Calculated properties

Q: What does DFT (r2SCAN) give for WMoB4 (P-6m2)?
A: The cell volume per atom is 9.1 Å3/atom.